Simulation summary

According to optB86b-vdW, substitutional Mn on the Zr site (Mn_Zr) in WC-type ZrTe (sublattice concentration 1/18) has a density of states within about 0.4 eV of the Fermi level of 0.385 states/eV per atom, a spin polarisation near the Fermi level of 12.72 %, a net spin moment of the cell of 3.654 μB and a largest spin moment on one atom of 3.774 μB.
According to r²SCAN, Sr₄Ir₄Ga₂SiGe (I4mm, No. 107) has a density of states within about 0.4 eV of the Fermi level of 0.451 states/eV per atom and an energy of mixing from Sr2Ir2GaGe and Sr2Ir2GaSi in the P4mm structure of -1.033 meV/atom.